{"formula": "Nb₈Ni₃Ru", "sg": "C2/m", "xc": "r2SCAN+rVV10", "remark": "doubtful: the cell and its end members may not have kept one structure", "excess enthalpy over a mechanical mixture of I4/mmm Nb₂Ru and I4/mmm Nb₂Ni [meV atom⁻¹]": 44.33}